Computed values

Calculations on the •Si≡Si3 defect near the Al₂O₃/Si(001) interface (0.9 Å into the Si from interface 1, the upper (001) face of Si against Al2O3, total charge -1, reaction: Si-H + H in a bond of the channel → bare Si + H2) with r2SCAN (remark: one path at one site in one model; the bonds that change differ from those named; the products have a lower arrangement; only H's modes are counted; the same calculation in HSE06 missed its lab check) yield a ZPE correction to the forward barrier (H) of -0.114 eV, a ΔZPE of the forward barrier for D of -0.080 eV, a zero-point energy correction to the reverse barrier for hydrogen of -0.099 eV, a zero-point energy correction to the reverse barrier for deuterium of -0.070 eV, a ΔZPE of reaction for H of -0.015 eV and a ZPE correction to the reaction energy (D) of -0.010 eV.
With PBEsol ΔSCF on r²SCAN+rVV10 geometries, we obtain for a surface Co atom (bonded to 9 Co, and to C of the adsorbate; level with the adsorbate-free surface's top heavy atom) beside intact adsorbed PhSH on Co(0001) (clean surface) (adsorbate coverage of 1.19 per nm²) (remark: its lab check passed, but had no case like this; at best metastable, as a reacted form is lower; about the mean of a spin-split line) a ΔEB(Co 2p3/2) relative to the substrate line of -0.15 eV.
Calculations on a metal-ferroelectric-metal stack of (001)-oriented Pca2_1 ZrO₂ and Co-terminated CoSi₂(001) at zero bias (8 cation planes in the film, lattice mismatch taken up by straining the CaF2-type CoSi₂, sharp-interface monodomain model, polarization relative to the cubic fluorite parent) with PBEsol on r²SCAN+rVV10 geometries (remark: not checked against measurements) yield an out-of-plane internal field E_int in the film (positive if parallel to the polarization) of 8.1 MV/cm.
Calculations on In(OH)₂(H₂O)–PH₂ + H₃O⁺(aq) (In–P acid hydrolysis, InP cluster model) (hydrolysis reaction, 2 additional explicit waters, etchant concentration 1 mol/L) with LC-ωPBE-D3(BJ)/SMD//B3LYP-D4 (remark: this method missed its lab check; the change with temperature is unreliable; the metal has fewer neighbors than in many solids, so may react far more easily than its film; the metal may hold too few waters; ωB97M-V's barriers on metals are below measured ones) yield a base-10 logarithm of the per-bond Eyring rate in s⁻¹ at 80 °C and an etchant concentration of 1 mol L⁻¹ of 2.2 and a base-10 logarithm of the per-bond Eyring rate in s⁻¹ at 160 °C and an etchant concentration of 1 mol L⁻¹ of 4.1.